{"compound": "gaseous MoF4", "system": "name: molybdenum tetrafluoride", "method": "ωB97M-V without VV10//ωB97X-D3(BJ)", "net dipole moment [D]": 0.02}
{"compound": "gaseous GaBr3(NHMe2)", "system": "name: tribromo(dimethylamine)gallium", "method": "ωB97M-V without VV10//ωB97X-D3(BJ)", "net dipole moment [D]": 6.37}
{"compound": "gaseous Zr(CH2SiMe3)Cl3", "system": "name: trichloro(trimethylsilylmethyl)zirconium", "method": "ωB97M-V without VV10//ωB97X-D3(BJ)", "net dipole moment [D]": 2.19}
{"compound": "pair of neutral Co and Bi atoms in vacuum", "system": "lowest electronic state found, positive if the Bi end is positive", "method": "scalar-relativistic r2SCAN", "dipole moment at a separation of 1.4 Å [D]": 0.52, "dipole moment at a separation of 1.5 Å [D]": -0.12, "dipole moment at a separation of 1.6 Å [D]": -0.39, "dipole moment at a separation of 1.8 Å [D]": -1.00, "dipole moment at a separation of 2 Å [D]": -1.32, "dipole moment at a separation of 2.2 Å [D]": -2.23}